First-principles data

PBE run on Sc2TiS4Cl2 (I4/mmm) finished: density = 2.154 g/cm³, mean distance to the nearest neighbour = 2.428 Å, lattice constant a = 7.157 Å, lattice constant c = 10.14 Å, mean distance from the Ti site to its 4 nearest neighbours = 2.343 Å